DFT-LDA gives the (010) surface of V5Cu (Cmmm) (18.0 Å film) a density of states N(E) averaged over approximately E$_F$ ± 0.2 eV of 1.437 states/eV per atom.
GGA-PBEsol gives AgYLaCa (P4mm, tetragonal) a density of states N(E) averaged over approximately E$_F$ ± 0.2 eV of 1.243 states/eV per atom, a shear modulus (VRH average) of 15.77 GPa, an aggregate Young's modulus Y (VRH) of 41.00 GPa, a stiffness matrix element C11 of 62.24 GPa, a stiffness matrix element C12 of 18.17 GPa and a stiffness matrix element C13 of 29.72 GPa.
HSE predicts that the (110) surface plane of RhIr$_4$Mo$_5$ (P4/mmm, tetragonal) (5.8 Å thick) has a density of states N(E) averaged over approximately E$_F$ ± 0.2 eV of 0.775 states/eV per atom.
r²SCAN gives the (001) surface plane of Ag$_2$Au$_5$ (C2/c, monoclinic) (14.9 Å thick) a density of states N(E) averaged over approximately E$_F$ ± 0.2 eV of 0.249 states/eV per atom.